C2I4O2Pt2 (space group C2/c) | r2SCAN+rVV10 (remark: doubtful) | me*: 2.07 m_0
tetragonal RbCdCl2Br (space group P4/mmm) | BLYP | me*: 0.19 m_0
In5AlAs2P4 (space group P1) | HSE06 | me*: 0.09 m_0
rhombohedral Ba2AuN (space group R-3m) | PBEsol | me*: 0.20 m_0
tetragonal BaTiO3 (space group I4/m) | PBEsol | me*: 2.10 m_0 [expt.: BaTiO3 (phase not stated): electron mass 10 m_e (smallest effective mass, slightly oxygen-deficient)]
tetragonal Hg2Zn5Se7 (space group I-4m2) | r²SCAN | me*: 0.08 m_0
Pb8SSe7 (space group P-6m2) | r²SCAN | me*: 0.25 m_0
orthorhombic FeSi2, (010) biaxial strain, ε∥ = -3%, ε⊥ = 0 | HSE06 (remark: doubtful: two programs disagree under PBEsol) | me*: 1.92 m_0